First-principles data

A Zn atom (bonded to 4 O at 1.91 to 2.02 Å) in amorphous In-Ga-Zn oxide (In:Ga:Zn = 2:1:2) (defect-free, quenched sample 2) was studied in HSE06 on r2SCAN geometries (remark: such values missed their lab check; a learned potential made the glass), where its electric quadrupole interaction constant C_Q(⁶⁷Zn) equals 26.5 MHz. Within LAK on r2SCAN geometries, a Zn atom (bonded to 4 O; 3.88 Å from the defect) at an O vacancy (charge +2; the missing O was bonded to 3 In and 1 Zn; nearest metals In at 2.0 Å, In at 2.2 Å, In at 2.6 Å, Zn at 2.8 Å and Zn at 2.9 Å) in amorphous In-Zn mixed oxide with a molar In-to-Zn ratio of 1:3 (remark: such values missed their lab check; a learned potential made the glass; includes a lasting rearrangement of the glass; the sign means little, as η is near 1) is found to have an electric quadrupole interaction constant C_Q(⁶⁷Zn) of 10.9 MHz.